Simulation summary

Calculations on Be2B6ON6 in #166 (NSP calculation) with r2SCAN yield a compression modulus of 316 GPa.
As measured, FeO(OH) (goethite, Pnma) has a bulk modulus of 126 GPa (298 K, second-order Birch-Murnaghan fit, K' fixed at 4, diamond anvil cell XRD). Calculations on FeO(OH) in P213 with r²SCAN+U yield a compression modulus of 180 GPa.
With r2SCAN, we obtain for ScTiVMoC4 in #156 a compression modulus of 268 GPa.
With r2SCAN, we obtain for V2Ru4GaAs in #123 a compression modulus of 249 GPa.
With r2SCAN, we obtain for VMn in #221 (NSP calculation) a compression modulus of 261 GPa.
In experiments on ZrC (Fm-3m), the bulk modulus is 220 GPa (single crystal, 298 K). Calculations on ZrC (zirconium(IV) carbide) in #194 with PBE yield a compression modulus of 220 GPa.
Calculations on UB2O6 (uranyl metaborate) in #5 with r²SCAN+rVV10 yield a compression modulus of 56 GPa.
With PBE, we obtain for MgB2H2 in P-3m1 a compression modulus of 124 GPa.
Calculations on Sc2CuHg in #225 with r2SCAN yield a compression modulus of 93 GPa.
With r²SCAN+rVV10, we obtain for BaAuSb in #194 a compression modulus of 53 GPa.
With r²SCAN+rVV10, we obtain for Th3Pt3Sb4 in I-43d a compression modulus of 126 GPa.
Calculations on Ni3Zn2Si in #164 with r2SCAN yield a compression modulus of 187 GPa.